Calculated properties

Formula & Space group & Theory & Volume per atom [A^3/atom] \\
\hline
In$_{3}$La$_{2}$YGa$_{3}$ & Amm2, No. 38 & DFT (r2SCAN) & 24.9 \\
CaAgGe$_{2}$ & Pnma, No. 62 & DFT (PBEsol) & 20.7 \\
Cr$_{2}$HfVN$_{4}$ & R3m, No. 160 & DFT (r2SCAN) & 9.8 \\
Rh$_{4}$InSe$_{8}$ & F-43m, No. 216 & r2SCAN+D3(BJ)-ATM & 22.6 \\
Ba$_{3}$Ga$_{2}$ & C2/c, No. 15 & DFT (PBEsol) & 34.7 \\
wurtzite-derived Zn$_{2}$SbN$_{3}$ & Cmc2$_{1}$, No. 36 & WC & 13.0 \\
Ba$_{2}$Y$_{2}$TeSe$_{3}$H$_{2}$ & Fmmm, No. 69 & PET-OMAD-S (machine-learned potential) & 26.8 \\
Ca$_{8}$Rh & Fm-3m, No. 225 & DFT (r2SCAN) & 39.1 \\
infinite-layer SrCuO2 & P4/mmm & DFT (PBEsol) & 13.0 \\
PtAgBi$_{2}$ & P-3m1, No. 164 & SOGGA & 23.5 \\
NbVB & I4/mmm, No. 139 & MACE-MPA-0 (machine-learned potential) & 11.9 \\
ordered BaAs$_{1.5}$P$_{1.5}$ & Cm, No. 8 & B3PW91 & 26.7 \\
ZrNi$_{2}$Ge$_{3}$ & I4/mmm, No. 139 & DFT (PBEsol) & 15.1 \\
RbBe4P3 & C2/m & DFT (r2SCAN) & 16.2 \\
Cu4Rh2TiAl5 & I4/mmm & DFT (r2SCAN) & 13.2 \\
Zr$_{2}$IrZn & P2$_{1}$/m, No. 11 & DFT (PBEsol) & 18.3 \\
ordered In$_{0.1}$Ga$_{0.1}$Al$_{0.8}$N & P4/m, No. 83 & hybrid DFT (HSE06) & 8.8 \\
Pb$_{2}$CdSnTe$_{4}$ & P4mm, No. 99 & DFT (PBEsol) & 31.3 \\
Sc6Ir3RhCu2 & Cm & DFT (PBEsol) & 16.3 \\
AuAg$_{5}$Zn$_{6}$ & Cmmm, No. 65 & DFT (r2SCAN) & 15.5 \\
ordered In$_{0.2}$Ga$_{0.8}$Sb & Imm2, No. 44 & DFT (r2SCAN) & 30.1 \\
AgIBr$_{2}$ & C2/m, No. 12 & hybrid DFT (HSE06) & 34.0 \\
Sn$_{2}$BiSbTe$_{5}$ & Cm, No. 8 & DFT (r2SCAN) & 34.9 \\
Ti3C & Immm & PET-MAD-S 1.6 (machine-learned potential) & 14.5 \\